reaction CoCp2(g) + 5 HCHO(g) → Co(s) + 5 C2H2(g) + 5 CO(g) + 5 H2(g) | rev-vdW-DF2 (remark: this method missed its lab check, putting depositions too far uphill) | electronic energy of reaction 12.22 eV | reaction free energy at 200 °C with each gas at 1 bar 4.76 eV | reaction free energy at 300 °C with each gas at 1 bar 3.47 eV | reaction free energy at 400 °C with each gas at 1 bar 2.16 eV
gaseous NiFCl, name: chlorofluoronickel | G0W0@ωB97X-D3(BJ)//ωB97X-D3(BJ) (remark: not checked against measurements) | IE of occupied level 13, numbered from the top with degenerate levels merged 25.3 eV | IE of occupied level 14, numbered from the top with degenerate levels merged 35.6 eV
CHCCHCC adsorbed on the mixed aluminum/cobalt-terminated (110) face of CoAl already covered with 6.6 oxygen atoms per square nanometer, lateral cell area: 0.91 nm² | RPBE//rev-vdW-DF2 (remark: the same calculation in rev-vdW-DF2 missed its lab check on clean surfaces; the layer rearranges into a higher form than its reference, and a lower one may exist) | ΔE<sub>f</sub> [CH<sub>4</sub>(g)/H<sub>2</sub>(g) reference] 8.65 eV | adsorption energy difference from the bare surface (positive if weaker) 1.07 eV
amorphous In-Ga-Zn-O (In:Ga:Zn = 5:1:6), nearest metal to an H on metal at an O vacancy holding one H (charge -1; with two electrons trapped on metals) | r²SCAN ΔSCF (remark: not checked against measurements; a learned potential made the glass; without the cell's charged background, about 0.2 eV higher per unit of positive charge; most sites may ionize in a larger cell; some sites aren't minima in HSE06; some sites include a lasting rearrangement of the glass; most sites are probably less stable than at charge +1) | mean shift in Zn 2p core-electron binding energy (ΔCEBE) across 13 sites where the atom is zinc, measured from that element's average in the defect-free film 0.18 eV | ΔE<sub>B</sub>(Zn 2p) relative to the Zn average in the defect-free film (minimum of 13 Zn sites) -0.16 eV | shift in Zn 2p core-electron binding energy (ΔCEBE) from the Zn average of the film without defects, maximum of 13 zinc sites 0.49 eV
bare Mo(110), C atom (in C2H6FSi; bonded to 3 H and Si, and to Mo of the surface) of reacted SiMe3F (split into C2H6FSi (on Mo) and CH3 (on Mo)), coverage 0.89 per nm² | RPBE ΔSCF on r²SCAN+rVV10 geometries (remark: its lab check passed, but had no case like this; other products may be lower) | C 1s core-level binding energy (CLBE, Fermi-level reference, aligned to one measured peak) 284.01 eV
monoclinic ZrO<sub>2</sub> (P2<sub>1</sub>/c, monoclinic), defect pair of a C substitutional on O and a Ga substitutional on Zr, charge +3, at a 3-fold site of O, C1 symmetry, local vibrational mode: the 3rd highest of 3, mainly a stretch of Ga-C | r²SCAN (remark: its lab check passed, but had no case like this; may lie within the host's longitudinal optical band) | vibrational frequency in the harmonic approximation 828 cm-1 | vibrational frequency in the harmonic approximation with the defect's C labelled as ¹³C rather than ¹²C 819 cm-1
elementary step CH<sub>3</sub>CH* → CH<sub>2</sub>CH* + H* at the Si/Ti-terminated (0001) surface of Ti<sub>5</sub>Si<sub>3</sub> | harmonic transition-state theory on r²SCAN+rVV10//rev-vdW-DF2 (remark: the same calculation in rev-vdW-DF2 missed its lab check on barriers; run without spin, with rev-vdW-DF2's change with spin added; the program warned about an electronic state) | log10 k<sub>fwd</sub> (s⁻¹) at 200 °C 4.8 | log10 k<sub>fwd</sub> (s⁻¹) at 300 °C 6.3 | log10 k<sub>fwd</sub> (s⁻¹) at 400 °C 7.3 | 300 °C reverse rate constant per site at unit coverages, log10(k/s⁻¹) -4.4
Ga vacancy near the interface of SiO<sub>2</sub> on polar GaN, 3.3 Å into GaN from interface 1, Ga-polarity (0001) face of GaN touching SiO<sub>2</sub>, 4 bonds to N | HISS (remark: one site in one model; a broken-symmetry spin state; the same calculation in HSE06 missed its lab check) | effective U for charge state 0 0.53 eV
wurtzite AlN (P6<sub>3</sub>mc, hexagonal), defect pair of a Ca substitutional on Al and a Si substitutional on Al, charge +1, spin 1/2, about C1 symmetry, nucleus: N with 3 Al at 1.90 to 1.94 Å and 1 Ca at 2.22 Å, with the most spin | HSE | spin-up minus spin-down p occupation in the atom's PAW sphere 0.495 electrons
H-terminated Ge(111) (one H per surface Ge atom), etch step (*Ge)Ge(OH)3 + HF(g) → *GeH + GeF(OH)3(g) (HF breaking the last Ge-Ge back bond; once the site has reacted with 2 H2O), 1.25 nm² slab model | HSE06-D3(BJ)//r²SCAN+rVV10 with a ωB97M-V cluster correction (remark: r2SCAN+rVV10 missed its lab check on barriers) | energy barrier from the adsorbed reactants to the transition state 2.18 eV | transition-state energy minus the sum of the isolated reactant energies 1.68 eV
heavily beryllium-doped GaAlAs<sub>2</sub> (P-4m2) with 12.5% gallium-site substitution (1.4×10²¹ cm⁻³), chemically ordered alloy, periodic neutral impurities, r2SCAN lattice of the undoped host, spin-orbit coupling neglected | HSE06 on r²SCAN geometries (remark: this method missed its lab check) | Burstein–Moss shift of the undoped host at the same hole concentration in the rigid-band approximation 0.389 eV | rigid-band m*<sub>opt</sub> of the dopant-free host at matched hole concentration 0.494 m_0 | unscreened plasma energy of the undoped host in the rigid-band approximation at the same hole concentration 1.95 eV
amorphous In-Ga-Zn-O (In:Ga:Zn = 1:3:6), Zn atom (bonded to 4 O; 2.05 Å from the defect) at an O vacancy with one H 4.0 Å away (charge -1; as H on metal; the missing O was bonded to 2 Ga and 2 Zn; the metals nearest to the vacant site are Ga at 1.3 Å, Zn at 1.8 Å, Zn at 2.0 Å, Zn at 3.1 Å and Ga at 3.6 Å) | r²SCAN (remark: such values missed their lab check; a learned potential made the glass; metals trap two of the electrons, and in HSE06 such forms are almost never as stable as charge +1; includes a lasting rearrangement of the glass; the sign means little, as η is near 1) | ⁶⁷Zn C_Q 19.5 MHz | quadrupolar asymmetry 0.93